Simulation summary

| compound | space group | system | theory | theoretical band gap [eV] |
|---|---|---|---|---|
| Ag2GaTi3 | #123 | - | r2SCAN+SOC | 0.00 |
| CaGaSrZn | #216 | in the unit cell of SrCaMgGa | OFR2 | 0.00 |
| AlCaGa2Zn | #119 | (001) in-plane biaxial strain of +3% | BEEF-vdW | 0.00 |
| MnNi5 | Cmmm | - | r2SCAN+rVV10 | 0.00 |
| CN3Nb2W2 | #38 | in the unit cell of Ta2Nb2CN3 | BEEF-vdW | 0.00 |
| Br5K2Sb | #5 | - | DFT-LDA | 1.77 |
| FGeLaN2 | #63 | -0.8% uniaxial strain parallel to [100] | mBJ | 2.56 |
| Pb4S2SeTe | Cm | - | AM05 | 1.02 |
| LaSc | #187 | - | DFT (PBEsol) | 0.00 |
| Ga2P2Sr | #194 | in the unit cell of SrAl2P2 | GW (G₀W₀@r2SCAN) | 0.90 |
| GeV | #198 | - | HISS | 0.00 |
| Al3AsGaN3 | #156 | (0001) biaxial strain, ε∥ = -2.4%, ε⊥ = 0 | DFT-LDA | 0.00 |